Task: estimate the r²SCAN+rVV10 with HSE06 band edges result for AlInP₂(100) [zincblende (110)] grown on SrV₂O₆(001).
Answer: valence-band offset (AlInP₂ minus SrV₂O₆) 2.82 eV and conduction-band offset (AlInP₂ minus SrV₂O₆) 0.800 eV

Task: estimate the r²SCAN+rVV10 with HSE06 band edges result for AlN(101̄0) grown on BaAl₂O₄(0001).
Answer: valence-band offset (AlN minus BaAl₂O₄) 1.03 eV and conduction-band offset (AlN minus BaAl₂O₄) 1.04 eV

When the interface of SnO2 with CuInSe2 is measured, the valence band offset is 2.6 eV (in size, core-level XPS).
Task: estimate the r²SCAN+rVV10 with HSE06 band edges result for I-42d CuInSe2(110) on P42/mnm SnO2(100).
Answer: valence-band offset (CuInSe₂ minus SnO₂) 2.63 eV and conduction-band offset (CuInSe₂ minus SnO₂) 0.523 eV

Task: estimate the r²SCAN+rVV10 with HSE06 band edges result for K₃As(0001) grown on CuInS₂(103).
Answer: valence-band offset (K₃As minus CuInS₂) 0.424 eV and conduction-band offset (K₃As minus CuInS₂) -0.0358 eV

Task: estimate the r²SCAN+rVV10 with HSE06 band edges result for TeO₃(0001) grown on AlPO₄(0001).
Answer: valence-band offset (TeO₃ minus AlPO₄) 0.617 eV and conduction-band offset (TeO₃ minus AlPO₄) -4.08 eV

Q: What does r²SCAN+rVV10 with HSE06 band edges give for MnTiO₃(011̄2) grown on Ba₂MgWO₆(111)?
A: The valence-band offset (MnTiO₃ minus Ba₂MgWO₆) is 1.15 eV and the conduction-band offset (MnTiO₃ minus Ba₂MgWO₆) is 0.221 eV.

Q: What does r²SCAN+rVV10 with HSE06 band edges give for cubic GaN(110) grown on CoSb₃(110)?
A: The valence-band offset (GaN minus CoSb₃) is -1.94 eV and the conduction-band offset (GaN minus CoSb₃) is 0.270 eV.

Q: What does r²SCAN+rVV10 with HSE06 band edges give for SnSe(100) [Pnma] grown on cubic GeTe(110)?
A: The valence-band offset (SnSe minus GeTe) is -0.247 eV and the conduction-band offset (SnSe minus GeTe) is 0.454 eV.

Q: What does r²SCAN+rVV10 with HSE06 band edges give for P21/c Mg3P2O8(011) on I-42d SiO2(100)?
A: The valence-band offset (Mg₃P₂O₈ minus SiO₂) is 0.635 eV and the conduction-band offset (Mg₃P₂O₈ minus SiO₂) is 0.0517 eV.

Q: What does r²SCAN+rVV10 with HSE06 band edges give for P63/mmc WS2(0001) on P63/mmc MoS2(0001)?
A: The valence-band offset (WS₂ minus MoS₂) is 0.230 eV and the conduction-band offset (WS₂ minus MoS₂) is 0.288 eV.

Q: What does r²SCAN+rVV10 with HSE06 band edges give for K₂HgO₂(001) grown on Ge(100)?
A: The valence-band offset (K₂HgO₂ minus Ge) is -1.99 eV and the conduction-band offset (K₂HgO₂ minus Ge) is 0.621 eV.

Q: What does r²SCAN+rVV10 with HSE06 band edges give for ErAuSn(110) grown on GaAs(110) (remark: 4f levels left out)?
A: The valence-band offset (ErAuSn minus GaAs) is 0.824 eV and the conduction-band offset (ErAuSn minus GaAs) is -0.455 eV.

Q: What does r²SCAN+rVV10 with HSE06 band edges give for InGaN₂(100) [wurtzite (11-20)] grown on AlAs(100)?
A: The valence-band offset (InGaN₂ minus AlAs) is -0.322 eV and the conduction-band offset (InGaN₂ minus AlAs) is -0.707 eV.

Q: What does r²SCAN+rVV10 with HSE06 band edges give for monoclinic HfO₂(111̄) grown on YTaO₄(111̄)?
A: The valence-band offset (HfO₂ minus YTaO₄) is 0.571 eV and the conduction-band offset (HfO₂ minus YTaO₄) is 0.603 eV.

Task: estimate the r²SCAN+rVV10 with HSE06 band edges result for SrMg₂As₂(0001) grown on MnPS₃(001).
Answer: valence-band offset (SrMg₂As₂ minus MnPS₃) 2.22 eV and conduction-band offset (SrMg₂As₂ minus MnPS₃) 1.09 eV

Task: estimate the r²SCAN+rVV10 with HSE06 band edges result for LuN(100) grown on tetragonal HfO₂(001).
Answer: valence-band offset (LuN minus HfO₂) 3.20 eV and conduction-band offset (LuN minus HfO₂) -2.04 eV